Calculated properties

| compound | case | method | remark | reaction Gibbs energy Δ$_{r}$G at 25 °C [kJ mol⁻¹] |
|---|---|---|---|---|
| the aqueous reaction H2O + GeH3(GeH3) → H2 + GeH2(OH)(GeH3) | undissociated molecules at 1 mol/L in pure water, no explicit solvent | LC-ωPBE-D3(BJ)/SMD//B3LYP-D4 | checked against only a few measurements | 8.1 |